| crystal | space group | system | theory | surface energy [J/m²] | measured |
|---|---|---|---|---|---|
| PdTe2(001) | Pa-3, no. 205 | film thickness 10.0 Å | PET-OMat-S (machine-learned potential) | 0.22 | - |
| α-Ga(010) | - | film thickness 15.5 Å | PBE | 0.82 | Ga (Cmce): mean surface energy = 0.77 J/m² (293 K) |
| InGaSb2(11-20) | P3m1, no. 156 | film thickness 6.7 Å | PBEsol | 0.44 | - |
| LiSrSb(010) | Pnma, no. 62 | film thickness 4.7 Å | PET-OMAD-S (machine-learned potential) | 0.65 | - |